Computed values

Q: What does r²SCAN give for the (110) face of molybdenum hemicarbide (Mo2C) (Pbcn)?
A: The workfunction is 3.8 eV.
When Mo2C (phase not stated) is measured, the work function is 4.74 eV.

Q: What does r²SCAN give for the AuPd2Mg(112) surface (I4/mmm)?
A: The workfunction is 4.4 eV.

Q: What does r²SCAN give for the Tl4Ho5(21-32) surface (P6_3/mcm)?
A: The workfunction is 3.6 eV.

Q: What does r²SCAN give for the RhOsHf2(110) surface (Fm-3m)?
A: The workfunction is 4.3 eV.

Q: What does r²SCAN give for the (010) surface of Mn2FeGa3 (Cmce)?
A: The workfunction is 4.6 eV.

Task: estimate the r²SCAN result for the (015) surface of V5GaC2 (Immm).
Answer: workfunction 3.8 eV

Task: estimate the RPBE result for the (100) surface of Pd3Se4 (C2/m).
Answer: workfunction 5.2 eV

Task: estimate the r²SCAN result for the (101) surface of TbAl4 (Imma).
Answer: workfunction 4.1 eV